Calculated properties

We ran DFT-LDA on Pt2TeS (Fmmm, no. 69) (remark: doubtful: it relaxed to a cell whose proportions differ from the given one's by over 8%) and found that its formation energy is -0.2 eV/atom. We ran PET-OMAD-S (machine-learned potential) on HgZnSSe (R3m) and found that its formation energy is -0.4 eV/atom. When Ta2CoNi intermetallic (Pmmm, no. 47) is calculated with GGA-PBE (remark: doubtful: it includes the strain energy of another functional's geometry), the formation energy is -0.1 eV/atom. When the hafnium zirconium carbide Hf2ZrC3 (P-3m1, no. 164) is calculated with GGA-PBE, the formation energy is -1.0 eV/atom. When AuCu2In intermetallic (P3m1, no. 156) is calculated with rVV10, the formation energy is 0.1 eV/atom. When TiSi3C4 (P3m1, no. 156) is calculated with GGA-PBEsol, the formation energy is -0.2 eV/atom. We ran MACE-MPA-0 (machine-learned potential) on BaSn5 intermetallic (P6/mmm, no. 191) and found that its formation energy is -0.2 eV/atom. When half-Heusler YPtSb is calculated with PET-OMAD-S (machine-learned potential), the formation energy is -1.2 eV/atom. We ran GGA-PBEsol on the magnesium cadmium oxide Mg3CdO4 (Pm-3m, no. 221) and found that its formation energy is -2.3 eV/atom. We ran DFT-LDA on the calcium rhodium phosphide CaRh2P2 (I4/mmm, no. 139) and found that its formation energy is -1.1 eV/atom. We ran r²SCAN on phi-AgIn2 (I4/mcm) and found that its formation energy is 0.0 eV/atom. We ran GGA-PBEsol on the magnesium tin germanide Mg8Sn3Ge (Pm-3m, no. 221) and found that its formation energy is -0.2 eV/atom. We ran GGA-PBEsol on Sr3La intermetallic (Pm-3m, no. 221) and found that its formation energy is 0.2 eV/atom. We ran r²SCAN on the scandium indium tin carbide Sc6InSnC2 (Fm-3m, no. 225) (remark: doubtful: it includes the strain energy of another functional's geometry) and found that its formation energy is -0.9 eV/atom. When SiGe (Imm2) is calculated with r²SCAN, the formation energy is 0.1 eV/atom. When the niobium vanadium nitride Nb3VN4 (P-6m2, no. 187) is calculated with PET-OMat-S (machine-learned potential), the formation energy is -1.0 eV/atom.